clean, distorted cubic TaN(100) surface, Si atom (bonded to O and 3 C) of intact adsorbed SiMe3(OMe), surface coverage 0.65 nm⁻² by PBEsol ΔSCF on r2SCAN+rVV10 geometries (remark: its lab check passed, but had no case like this; the thin slab distorts; the surface is metastable, as it has a lower form; the slab is probably too thin, so it may be 0.4 eV off; at best metastable, as a reacted form is lower; the hole is probably overscreened in this small cell) -> Si 2p3/2 BE (vs. E_F, one-point calibration to experiment) 102.58 eV